Calculated properties

formula & case & method & remark & Fermi-level-independent charge state in the band gap of amorphous InGaZnO4 [e] \\
\hline
V_O + Cl near the interface of a-Al2O3 on a-InGaZnO4 & 0.4 Å from interface 2 on the amorphous Al2O3 side & HISS & one site in one model; shallow levels aren't counted & 1 \\
V_O defect in the interface region of a-SiO2 on a-InGaZnO4 & 0.8 Å from interface 1 on the amorphous InGaZnO4 side & DFT (r2SCAN) & one site in one model; shallow levels aren't counted; a lower structure may be missing & 2 \\
Si replacing Ga, plus added H, near the interface of an amorphous HfO2 layer on amorphous InGaZnO4 & 2.8 Å from interface 1 on the amorphous InGaZnO4 side & DFT (r2SCAN) & one site in one model; shallow levels aren't counted; includes a wider rearrangement of the stack & 2 \\